First-principles data

Fe₂Al₉ (P2₁/c)
functional: r²SCAN
volume per atom: 14.9 A^3/atom